Formula	Functional	Remark	0 K thermochemical limit for the reaction [eV]
gas-phase dissociative ionization e⁻ + ZrCl2(NEt2) → ZrCl2 + NEt2⁺ (rearranged) + 2 e⁻	ωB97M-V//ωB97X-D3(BJ)	not checked against measurements	9.17
gas-phase dissociative ionization e⁻ + Si(CH2tBu)Cl3 → Si(CH2tBu)Cl2⁺ + Cl + 2 e⁻	PBE0-D3(BJ)//ωB97X-D3(BJ)	not checked against measurements	11.50